Relaxed structures from a DFT study of a Si dangling bond (backed by three Si, a centre of the Pb family) near the interface of SiO2 on Si(110)

They can include metastable forms and reference structures, such as a clean host or a free molecule. Learned potentials proposed many of the starting structures, and made any amorphous part.

A reaction's end (H7O73SSi152, net moment 1 μB), relaxed in r2SCAN:
233
Lattice="10.8886 0 0 0 11.5491 0 -0.1241 0.8352 31.0585" pbc="T T T"
Si 1.53 4.106 0.536
Si 1.508 0.321 0.61
Si 7.936 2.165 0.632
Si 7.977 6.089 0.644
Si 2.877 6.054 0.68
Si 1.445 7.906 0.679
Si 2.735 9.875 0.701
Si 6.639 0.216 0.84
Si 2.911 2.207 0.768
Si 6.686 4.142 0.849
Si 8.082 9.935 0.81
Si 6.705 8.042 0.866
Si 9.518 2.207 2.431
Si 0.044 4.123 2.436
Si 0.028 0.305 2.492
Si 9.536 6.047 2.452
Si 0.011 7.965 2.559
Si 9.559 9.915 2.619
Si 4.082 6.049 2.698
Si 4.006 9.89 2.689
Si 5.355 0.257 2.765
Si 4.061 2.214 2.788
Si 5.41 4.127 2.78
Si 5.396 8 2.778
Si 8.198 2.202 4.445
Si 1.31 0.288 4.502
Si 1.304 4.133 4.471
Si 8.202 6.048 4.455
Si 1.315 7.971 4.534
Si 6.832 0.277 4.573
Si 2.651 2.213 4.619
Si 6.849 4.127 4.593
Si 2.669 6.05 4.558
Si 6.844 7.977 4.598
Si 2.652 9.904 4.577
Si 8.196 9.907 4.553
Si -0.017 0.281 6.448
Si 9.516 2.201 6.41
Si -0.024 4.132 6.417
Si 9.513 6.056 6.423
Si 5.441 0.282 6.475
Si 4.075 2.209 6.493
Si 5.449 4.129 6.485
Si 4.075 6.049 6.457
Si -0.018 7.974 6.47
Si 5.442 7.976 6.488
Si 4.073 9.904 6.465
Si 9.523 9.904 6.485
Si 8.155 2.203 8.345
Si 1.354 4.128 8.342
Si 1.361 0.279 8.368
Si 6.793 0.279 8.396
Si 2.718 2.206 8.407
Si 6.797 4.127 8.402
Si 2.721 6.051 8.382
Si 8.15 6.056 8.353
Si 1.361 7.976 8.385
Si 6.79 7.978 8.415
Si 2.723 9.902 8.397
Si 8.151 9.902 8.396
Si -0.002 0.276 10.293
Si 5.436 0.278 10.316
Si 4.076 2.203 10.331
Si 9.522 2.2 10.267
Si -0.01 4.131 10.262
Si 5.438 4.126 10.321
Si 4.083 6.051 10.306
Si 9.52 6.057 10.271
Si 0.001 7.977 10.313
Si 5.437 7.979 10.34
Si 4.08 9.902 10.328
Si 9.525 9.901 10.308
Si 2.701 2.202 12.245
Si 8.159 2.197 12.193
Si 1.356 4.138 12.181
Si 6.802 4.126 12.234
Si 2.729 6.053 12.225
Si 8.159 6.06 12.196
Si 1.374 7.978 12.239
Si 8.17 9.899 12.234
Si 1.357 11.815 12.222
Si 6.795 11.822 12.231
Si 6.801 7.988 12.265
Si 2.729 9.903 12.26
Si 9.552 2.192 14.084
Si -0.016 4.138 14.081
Si 4.11 6.079 14.137
Si 9.532 6.082 14.099
Si -0.004 11.804 14.139
Si 4.074 2.2 14.155
Si 5.432 4.12 14.156
Si 0.03 7.975 14.171
Si 5.447 8 14.206
Si 4.063 9.905 14.217
Si 9.536 9.872 14.152
Si 5.428 11.831 14.154
Si 1.448 4.165 15.911
Si 8.252 2.198 16.018
Si 6.865 4.12 16.016
Si 2.748 6.079 16.039
Si 8.136 6.074 15.979
Si 8.138 9.873 16.042
Si 6.869 11.817 16.004
Si 1.314 11.795 16.089
Si 2.688 2.163 16.207
Si 1.325 7.971 16.157
Si 6.731 7.982 16.192
Si 2.702 9.888 16.171
H 1.907 2.34 17.595
Si 0.201 4.221 17.84
Si 9.537 5.965 17.825
Si 4.349 2.153 17.898
Si 9.678 2.342 17.918
Si 5.566 11.73 17.929
Si 5.548 4.143 17.95
Si 4.057 5.963 17.985
Si 10.72 7.983 18.016
Si 9.437 9.962 17.979
Si -0.034 11.814 18.043
Si 5.297 7.93 18.162
Si 4.011 9.972 18.164
O 8.647 2.785 19.133
O 8.626 5.544 19.144
O 1.028 4.362 19.288
O 6.49 11.671 19.292
O 6.416 4.151 19.36
O 3.176 5.87 19.373
O 8.57 10.055 19.389
O 0.871 11.602 19.404
O 3.136 10.236 19.546
O 6.088 7.656 19.602
H 2.384 2.555 19.677
Si 7.995 4.158 19.708
S 3.572 1.953 19.874
Si 1.927 5.335 20.24
Si 0.315 7.956 20.304
Si 7.453 10.823 20.268
Si 1.799 10.685 20.372
O 1.085 6.602 20.777
O 1.07 9.302 20.797
H 9.873 7.944 20.94
Si 6.098 8.172 21.13
O 6.652 9.694 21.105
O 8.301 4.129 21.269
O 8.07 11.885 21.321
O 2.41 4.515 21.538
O 4.616 8.204 21.801
O 1.98 11.494 21.756
O 6.974 7.196 22.103
O 4.896 4.018 22.398
O 3.037 2.141 22.615
Si 3.304 3.735 22.613
Si 8.719 4.601 22.736
Si 7.637 0.843 22.798
O 6.54 2.022 22.766
O 9.183 6.162 22.811
Si 2.029 0.955 23.02
O 9.95 3.716 23.268
Si 8.096 7.274 23.288
O 0.612 1.615 23.434
Si 6.046 3.428 23.387
Si 4.435 8.319 23.409
O 8.398 8.873 23.45
O 8.934 1.308 23.612
O 7.348 4.375 23.591
O 6.958 11.165 23.568
O 3.184 9.251 23.782
Si 10.155 2.279 23.991
O 4.137 6.847 24.033
O 5.807 8.914 24.044
O 2.923 4.173 24.137
Si 7.205 9.718 24.199
O 2.586 11.719 24.32
H 0.344 9.073 24.644
O 0.739 9.947 24.651
O 5.329 3.284 24.846
Si 2.33 10.192 24.79
O 7.837 6.85 24.852
Si 3.901 3.832 25.394
O 10.116 2.523 25.599
Si 3.643 6.698 25.575
O 2.038 6.967 25.671
O 7.576 9.937 25.757
O 10.312 7.152 25.913
O 9.084 4.883 26.139
Si 8.828 6.479 26.083
O 4.047 5.249 26.176
H 6.694 0.735 26.29
O 3.255 2.696 26.328
O 2.826 9.97 26.32
O 4.411 7.857 26.387
Si 0.822 7.018 26.732
Si 9.46 3.435 26.76
Si 6.76 10.91 26.783
O 5.279 10.324 26.957
Si 4.075 9.281 27.079
O 8.116 2.801 27.414
O 8.16 7.044 27.438
O 1.374 1.288 27.581
Si 2.646 2.264 27.747
O 0.888 5.715 27.656
O 1.01 8.264 27.727
O 10.466 3.567 28.027
O 7.468 10.866 28.238
O 9.86 12.017 28.344
O 2.168 3.599 28.539
O 9.677 9.414 28.504
O 3.74 1.466 28.639
Si 0.791 4.443 28.623
O 3.87 8.905 28.642
O 7.381 4.959 28.717
Si 7.443 3.36 28.778
Si 7.431 6.557 28.789
Si 0.535 12.108 28.752
O 5.919 2.848 28.857
O 5.925 7.153 28.871
Si 0.347 9.166 28.872
O 1.105 10.599 28.929
Si 8.925 10.8 28.883
Si 4.773 7.998 29.64
Si 4.807 2.051 29.702
O 8.297 2.911 30.095
O 8.311 6.987 30.095
O 0.666 1.322 30.179
O 0.555 4.879 30.163
O 0.455 8.509 30.343
O 3.776 6.995 30.435
O 8.854 10.887 30.491
O 5.541 0.89 30.554
H 3.549 10.709 30.616
O 4.016 3.032 30.715
O 5.524 9 30.659
H 5.603 5.037 30.776

A reaction's end (H7O73SSi152, net moment 1 μB), relaxed in HSE06:
233
Lattice="10.8886 0 0 0 11.5491 0 -0.1241 0.8352 31.0585" pbc="T T T"
Si 1.506 0.304 0.644
Si 1.522 4.088 0.554
Si 7.928 2.157 0.655
Si 2.866 6.041 0.69
Si 7.96 6.074 0.659
Si 1.436 7.892 0.699
Si 2.728 9.857 0.737
Si 2.906 2.192 0.793
Si 8.062 9.921 0.827
Si 6.628 0.208 0.861
Si 6.673 4.128 0.873
Si 6.688 8.025 0.881
Si 0.03 4.105 2.449
Si 0.013 0.286 2.51
Si 9.508 2.189 2.45
Si 9.522 6.028 2.462
Si -0.006 7.945 2.57
Si 9.546 9.896 2.628
Si 4.07 6.029 2.708
Si 3.998 9.871 2.716
Si 5.345 0.239 2.785
Si 4.056 2.197 2.807
Si 5.399 4.109 2.801
Si 5.381 7.98 2.793
Si 1.298 0.267 4.515
Si 8.187 2.182 4.458
Si 1.291 4.114 4.481
Si 8.191 6.027 4.463
Si 1.302 7.949 4.54
Si 6.825 0.256 4.585
Si 2.636 2.192 4.627
Si 6.841 4.107 4.606
Si 2.655 6.03 4.565
Si 6.833 7.954 4.607
Si 2.637 9.882 4.594
Si 8.184 9.884 4.56
Si 9.508 2.182 6.417
Si 10.853 4.112 6.426
Si 9.504 6.036 6.424
Si 5.429 0.261 6.48
Si 10.857 0.258 6.455
Si 4.066 2.189 6.489
Si 5.436 4.108 6.49
Si 4.066 6.029 6.459
Si 5.429 7.954 6.495
Si 10.859 7.952 6.473
Si 4.065 9.884 6.473
Si 9.514 9.881 6.487
Si 8.145 2.185 8.345
Si 1.346 4.112 8.344
Si 8.14 6.038 8.348
Si 1.353 0.259 8.366
Si 6.787 0.26 8.392
Si 2.706 2.187 8.393
Si 6.79 4.11 8.398
Si 2.712 6.032 8.381
Si 1.357 7.958 8.379
Si 6.781 7.96 8.414
Si 2.715 9.884 8.4
Si 8.141 9.882 8.393
Si 4.076 2.189 10.297
Si 9.522 2.188 10.256
Si -0.019 4.116 10.262
Si 5.428 4.112 10.307
Si 4.081 6.041 10.298
Si 9.521 6.047 10.253
Si -0.005 7.963 10.3
Si 5.43 7.964 10.339
Si 4.08 9.889 10.321
Si 9.527 9.885 10.29
Si -0.013 11.809 10.284
Si 5.429 11.812 10.306
Si 2.696 2.194 12.189
Si 8.159 2.192 12.174
Si 1.354 4.134 12.178
Si 6.808 4.128 12.204
Si 2.725 6.048 12.212
Si 8.165 6.053 12.173
Si 1.366 7.974 12.22
Si 2.724 9.892 12.245
Si 8.174 9.888 12.209
Si 1.355 11.809 12.203
Si 6.808 11.81 12.204
Si 6.802 7.981 12.253
Si 4.108 2.197 14.059
Si 9.561 2.199 14.056
Si -0.004 4.136 14.094
Si 5.436 4.132 14.113
Si 4.112 6.084 14.117
Si 9.545 6.078 14.065
Si 0.019 7.98 14.145
Si 9.54 9.884 14.125
Si -0.003 11.814 14.123
Si 5.438 11.824 14.115
Si 5.445 8.004 14.192
Si 4.066 9.908 14.196
Si 1.472 4.148 15.93
Si 8.138 6.092 15.93
Si 2.746 2.181 15.952
Si 8.266 2.215 15.989
Si 6.876 4.131 15.961
Si 2.744 6.091 16.017
Si 8.135 9.9 16.007
Si 6.861 11.846 15.978
Si 1.312 7.985 16.126
Si 2.693 9.903 16.138
Si 1.335 11.84 16.061
Si 6.733 8.002 16.173
Si 4.348 2.173 17.652
Si 0.203 4.228 17.844
Si 9.52 5.959 17.777
Si 9.674 2.361 17.892
Si 5.557 4.16 17.888
Si 9.428 9.996 17.936
Si 5.531 11.715 17.891
Si 4.051 5.972 17.955
Si 10.682 7.994 17.969
Si -0.029 11.846 17.991
Si 5.303 7.93 18.144
Si 3.994 9.96 18.125
O 8.641 2.766 19.118
O 8.585 5.516 19.073
O 6.391 4.09 19.318
O 1.027 4.36 19.297
O 8.521 10.156 19.314
O 6.379 11.724 19.309
O 3.19 5.833 19.356
O 0.933 11.695 19.359
H 2.203 1.486 19.481
O 3.145 10.322 19.526
S 3.285 2.306 19.639
O 6.075 7.667 19.594
Si 7.974 4.138 19.664
Si 1.921 5.358 20.223
Si 0.275 7.962 20.238
Si 7.405 10.87 20.227
H 4.026 1.401 20.303
Si 1.776 10.681 20.332
O 1.092 6.643 20.719
O 1.017 9.329 20.719
H 9.855 7.946 20.915
Si 6.098 8.192 21.115
O 6.647 9.713 21.063
O 8.269 4.146 21.227
O 8.024 11.92 21.289
O 2.39 4.59 21.561
O 1.979 11.526 21.692
O 4.622 8.229 21.798
O 6.973 7.224 22.091
O 4.853 3.987 22.375
O 2.974 2.166 22.483
Si 3.258 3.757 22.611
Si 8.684 4.603 22.696
Si 7.613 0.84 22.781
O 6.506 2.012 22.762
O 9.158 6.156 22.785
Si 1.996 0.976 22.974
O 9.904 3.704 23.23
Si 8.09 7.278 23.282
O 0.585 1.622 23.407
Si 6.016 3.423 23.371
Si 4.44 8.334 23.406
O 8.402 8.873 23.444
O 7.308 4.379 23.543
O 6.944 11.151 23.536
O 8.914 1.298 23.588
O 3.213 9.297 23.768
Si 10.121 2.282 23.973
O 4.096 6.868 24.018
O 5.82 8.898 24.044
O 2.889 4.121 24.143
Si 7.21 9.717 24.19
O 2.599 11.757 24.256
O 0.77 10 24.617
H 0.355 9.145 24.728
O 5.308 3.288 24.828
O 7.844 6.848 24.843
Si 2.358 10.236 24.772
Si 3.886 3.824 25.399
O 10.081 2.532 25.574
Si 3.612 6.708 25.562
O 2.01 6.955 25.673
O 7.591 9.961 25.735
O 10.296 7.142 25.94
O 9.059 4.878 26.134
O 4.03 5.256 26.141
Si 8.81 6.473 26.093
H 6.687 0.739 26.287
O 3.26 2.692 26.341
O 2.856 10.014 26.297
O 4.379 7.865 26.368
Si 9.448 3.438 26.76
Si 0.809 7.02 26.752
Si 6.773 10.913 26.777
O 5.303 10.306 26.943
Si 4.081 9.291 27.073
O 8.12 2.801 27.436
O 8.128 7.031 27.44
O 1.379 1.288 27.607
O 0.888 5.739 27.697
O 1.006 8.287 27.713
Si 2.649 2.266 27.765
O 10.479 3.58 27.997
O 7.49 10.867 28.219
O 9.872 12.012 28.376
O 2.17 3.611 28.527
O 9.687 9.416 28.523
O 3.748 1.475 28.645
Si 0.791 4.445 28.633
O 3.88 8.909 28.631
O 7.364 4.951 28.717
Si 7.441 3.356 28.802
Si 7.406 6.546 28.799
Si 0.546 12.103 28.78
O 5.923 2.837 28.879
O 5.9 7.137 28.87
Si 0.356 9.168 28.884
O 1.116 10.596 28.939
Si 8.929 10.796 28.9
Si 4.759 7.992 29.645
Si 4.805 2.05 29.724
O 8.293 2.922 30.117
O 8.281 6.971 30.104
O 0.681 1.306 30.205
O 0.553 4.848 30.176
O 0.475 8.502 30.343
O 3.747 7.003 30.431
O 8.819 10.873 30.499
O 5.53 0.889 30.574
O 3.998 3.023 30.726
O 5.519 8.979 30.664
H 3.541 10.692 30.65
H 5.594 5.02 30.797

A reaction's end (H7O73SSi152, net moment 1 μB), relaxed in HSE06:
233
Lattice="10.8886 0 0 0 11.5491 0 -0.1241 0.8352 31.0585" pbc="T T T"
Si 1.528 4.099 0.541
Si 1.512 0.313 0.637
Si 7.934 2.165 0.653
Si 2.873 6.05 0.685
Si 7.968 6.085 0.656
Si 1.442 7.9 0.691
Si 2.733 9.866 0.73
Si 2.91 2.202 0.784
Si 8.067 9.931 0.819
Si 6.632 0.218 0.856
Si 6.681 4.138 0.869
Si 6.694 8.036 0.876
Si 9.515 2.202 2.448
Si 0.038 4.118 2.441
Si 0.02 0.298 2.507
Si 9.529 6.04 2.46
Si 0.002 7.958 2.565
Si 9.552 9.909 2.622
Si 4.077 6.041 2.704
Si 4.003 9.883 2.71
Si 5.348 0.252 2.779
Si 4.06 2.21 2.8
Si 5.406 4.122 2.796
Si 5.387 7.993 2.789
Si 1.304 0.281 4.513
Si 8.194 2.196 4.455
Si 1.296 4.127 4.476
Si 8.197 6.041 4.46
Si 1.308 7.963 4.537
Si 6.83 0.27 4.579
Si 2.642 2.207 4.622
Si 6.847 4.121 4.603
Si 2.662 6.043 4.56
Si 6.84 7.969 4.603
Si 2.643 9.896 4.589
Si 8.19 9.899 4.554
Si 9.511 2.194 6.416
Si 10.858 4.125 6.422
Si 9.508 6.049 6.424
Si -0.025 0.273 6.455
Si 5.435 0.275 6.473
Si 4.069 2.201 6.488
Si 5.442 4.121 6.486
Si 4.07 6.041 6.456
Si -0.024 7.966 6.47
Si 5.435 7.968 6.49
Si 4.069 9.896 6.469
Si 9.517 9.895 6.484
Si 8.147 2.196 8.344
Si 1.349 4.121 8.344
Si 8.142 6.049 8.348
Si 1.356 0.27 8.372
Si 6.787 0.271 8.389
Si 2.712 2.198 8.396
Si 6.79 4.12 8.399
Si 2.716 6.043 8.378
Si 1.36 7.968 8.379
Si 6.782 7.97 8.415
Si 2.718 9.894 8.397
Si 8.143 9.893 8.39
Si 4.069 2.194 10.311
Si 9.517 2.192 10.262
Si -0.017 4.123 10.264
Si 5.43 4.119 10.312
Si 4.073 6.043 10.302
Si 9.517 6.051 10.258
Si -0.004 7.969 10.299
Si 5.429 7.97 10.34
Si 4.072 9.894 10.326
Si 9.523 9.89 10.294
Si -0.01 11.817 10.294
Si 5.429 11.818 10.303
Si 2.694 2.193 12.213
Si 8.154 2.189 12.183
Si 1.342 4.124 12.19
Si 6.808 4.126 12.211
Si 2.709 6.044 12.213
Si 8.164 6.053 12.181
Si 1.358 7.969 12.229
Si 2.709 9.894 12.249
Si 8.169 9.885 12.213
Si 1.342 11.81 12.229
Si 6.804 11.803 12.203
Si 6.797 7.975 12.26
Si 4.104 2.192 14.087
Si 9.531 2.182 14.084
Si -0.015 4.113 14.11
Si 5.431 4.128 14.115
Si 4.087 6.067 14.121
Si 9.531 6.062 14.088
Si 9.523 9.862 14.135
Si 5.422 11.808 14.1
Si 0.013 7.966 14.162
Si 5.425 7.988 14.191
Si 4.045 9.894 14.196
Si -0.02 11.799 14.155
Si 1.468 4.087 15.94
Si 2.788 2.145 16.006
Si 8.18 2.183 15.986
Si 6.833 4.128 15.991
Si 2.716 6.051 16.02
Si 8.117 6.079 15.951
Si 8.106 9.874 16.008
Si 6.818 11.801 15.973
Si 1.312 7.958 16.14
Si 1.346 11.826 16.072
Si 6.698 7.973 16.185
Si 2.686 9.882 16.152
Si 4.277 2.152 17.832
Si 0.153 4.189 17.821
Si 9.526 5.975 17.788
Si 9.563 2.353 17.877
Si 5.499 4.133 17.916
Si 9.466 9.975 17.895
Si 5.51 11.731 17.896
Si 4.001 5.943 17.975
Si 10.73 7.994 18.02
Si 0.387 0.74 18.185
Si 5.254 7.909 18.16
Si 3.979 9.961 18.151
H 1.369 1.815 18.534
O 8.573 2.789 19.116
O 8.591 5.539 19.083
O 6.365 4.156 19.328
O 0.938 4.29 19.28
O 3.079 5.825 19.332
O 8.652 10.253 19.292
O 6.444 11.696 19.256
O 0.625 11.22 19.42
O 3.095 10.269 19.518
O 6.06 7.643 19.59
Si 7.943 4.176 19.671
S 3.369 2.055 19.763
Si 1.855 5.251 20.211
Si 7.473 10.888 20.196
Si 0.315 7.905 20.319
H 4.573 1.987 20.365
Si 1.752 10.567 20.394
O 0.973 6.49 20.745
H 9.864 7.988 20.933
O 1.206 9.131 20.892
O 6.755 9.685 21.001
Si 6.133 8.197 21.101
O 8.254 4.169 21.229
O 8.043 11.941 21.278
O 2.365 4.502 21.538
O 1.897 11.473 21.721
O 4.666 8.283 21.795
O 6.989 7.224 22.088
O 4.849 3.972 22.368
O 3.004 2.104 22.544
Si 3.255 3.699 22.588
Si 8.675 4.607 22.702
Si 7.619 0.842 22.772
O 6.52 2.018 22.759
O 9.164 6.156 22.803
Si 1.977 0.941 22.977
O 9.885 3.695 23.232
Si 8.098 7.281 23.286
O 0.578 1.626 23.405
Si 6.011 3.423 23.366
Si 4.465 8.347 23.402
O 7.297 4.39 23.547
O 8.417 8.874 23.45
O 6.942 11.141 23.503
O 8.909 1.283 23.608
O 3.233 9.297 23.776
Si 10.117 2.275 23.971
O 4.115 6.876 24.002
O 2.888 4.118 24.116
O 5.842 8.895 24.063
Si 7.225 9.725 24.186
O 2.545 11.73 24.285
H 0.401 9.028 24.622
O 0.766 9.912 24.642
O 5.305 3.281 24.824
O 7.845 6.856 24.849
Si 2.346 10.205 24.778
Si 3.877 3.821 25.373
Si 3.621 6.708 25.541
O 10.085 2.532 25.576
O 2.019 6.972 25.658
O 7.608 9.995 25.728
O 10.305 7.136 25.935
O 9.057 4.88 26.138
O 4.022 5.252 26.121
Si 8.817 6.475 26.09
H 6.659 0.753 26.292
O 3.253 2.698 26.331
O 2.857 9.998 26.305
O 4.389 7.851 26.37
Si 0.821 7.023 26.739
Si 9.454 3.44 26.755
Si 6.771 10.925 26.771
O 5.314 10.291 26.945
Si 4.088 9.278 27.067
O 8.129 2.803 27.44
O 8.144 7.037 27.443
O 1.387 1.287 27.608
O 0.914 5.736 27.678
O 1.006 8.279 27.721
Si 2.655 2.269 27.754
O 10.484 3.587 27.997
O 7.492 10.884 28.215
O 9.878 12.017 28.372
O 2.175 3.606 28.534
O 9.686 9.421 28.523
O 3.76 1.483 28.638
Si 0.803 4.45 28.621
O 3.887 8.903 28.63
O 7.384 4.957 28.732
Si 7.455 3.362 28.803
Si 7.423 6.553 28.799
Si 0.552 12.104 28.776
O 5.934 2.85 28.887
O 5.916 7.14 28.879
Si 0.355 9.169 28.88
O 1.117 10.596 28.943
Si 8.931 10.805 28.891
Si 4.769 7.994 29.642
Si 4.812 2.058 29.717
O 8.305 2.924 30.121
O 8.296 6.983 30.107
O 0.682 1.308 30.204
O 0.563 4.864 30.165
O 0.471 8.509 30.346
O 3.761 7.005 30.436
O 8.821 10.884 30.494
O 5.534 0.897 30.573
H 3.549 10.702 30.646
O 4.006 3.029 30.726
O 5.522 8.986 30.664
H 5.598 5.029 30.797
